HSE06 predicts that vanadium (V, which isn't a vacancy) on In's site in bixbyite In2O3 [Ia-3] (charge +1, spin 1/2, on the In site with 6 O at a mean 2.19 Å, about C2 symmetry, nucleus: In with 6 O at 2.17 to 2.27 Å, 3.78 Å from the atom with the most spin, mean of 2 alike) has a ¹¹⁵In nuclear quadrupole coupling constant of 162 MHz, an EFG asymmetry parameter η of 0.48 and a net spin within the atom's Voronoi cell of 0.000 electrons.